Simulation summary

PBEsol on HSE06 geometries gives a Mn-for-Si substitution (MnSi) in sinoite (Si2N2O) (charge -1, spin 2, about C1 symmetry, nucleus: Si with 1 O at 1.64 Å and 3 N at 1.68 to 1.74 Å, 3.0 Å from the atom with the most spin) a net spin on the atom (in its Voronoi cell) of 0.015 electrons.
r2SCAN on HSE06 geometries predicts that a defect pair of antisite C on the Si sublattice and a F-for-C substitution (CSi–FC) in 4H-SiC (4H polytype, charge 0, spin 1/2, on the hexagonal site of Si and the quasi-cubic site of C, about Cs symmetry, nucleus: Si with 4 C at 1.88 to 1.90 Å, 2.64 Å from the atom with the most spin, mean of 2 alike) has a net spin on the atom (in its Voronoi cell) of 0.034 electrons.
PBEsol on HSE06 geometries predicts that a Mn-for-Sn substitution (MnSn) in rutile SnO2 (charge 0, spin 3/2, about D2h symmetry, nucleus: Sn with 6 O at 2.05 to 2.08 Å, 3.15 Å from the atom with the most spin, mean of 2 alike) has a net spin on the atom (in its Voronoi cell) of 0.009 electrons.
r2SCAN on HSE06 geometries predicts that a defect pair of a Sn-for-Hf substitution and a W-for-Hf substitution (SnHf–WHf) in baddeleyite-type HfO2 (charge -2, spin 1, about C1 symmetry, nucleus: O with 1 W at 1.99 Å, 1 Hf at 2.04 Å and 1 Sn at 2.28 Å, 1.99 Å from the atom with the most spin) has a net spin on the atom (in its Voronoi cell) of 0.066 electrons.
HSE06 predicts that a defect pair of a substitutional Au impurity and a substitutional Bi impurity (AuSi–BiSi) in Si-I (charge -1, spin 1/2, about C1 symmetry, nucleus: Si with 4 Si at 2.32 to 2.36 Å, 6.08 Å from the atom with the most spin) has a net spin on the atom (in its Voronoi cell) of 0.020 electrons, a net s spin on the atom (in its PAW sphere) of 0.002 electrons and a net p spin on the atom (in its PAW sphere) of 0.008 electrons.
HSE06 predicts that a defect pair of antisite Ga on the As sublattice and a Si-for-As substitution (GaAs–SiAs) in zinc-blende GaAs (space group F-43m, No. 216) (charge +1, spin 1, about Cs symmetry, nucleus: Ga with 3 Ga at 2.55 to 2.59 Å, part of the defect and with the most spin) (remark: the ground state is unsure) has a net spin on the atom (in its Voronoi cell) of 0.534 electrons, a net s spin on the atom (in its PAW sphere) of -0.008 electrons, a net p spin on the atom (in its PAW sphere) of 0.438 electrons and a net d spin on the atom (in its PAW sphere) of 0.017 electrons.
PBEsol on HSE06 geometries gives a defect pair of a La-for-Hf substitution and an Y-for-Hf substitution (LaHf–YHf) in HfZrO4 (space group Pc, No. 7) (polar orthorhombic phase, Hf and Zr in alternate (001) planes, charge -1, spin 1/2, about C1 symmetry, nucleus: Hf with 7 O at 2.05 to 2.19 Å, 3.12 Å from the atom with the most spin) (remark: this charge is never the stable one) a net spin on the atom (in its Voronoi cell) of -0.005 electrons.
r2SCAN on HSE06 geometries predicts that a Ni-for-Ti substitution (NiTi) in rutile TiO2 (charge -1, spin 1/2, about C2h symmetry, nucleus: Ni with 6 O at 1.91 to 2.05 Å, part of the defect and with the most spin) has a net spin on the atom (in its Voronoi cell) of 0.912 electrons.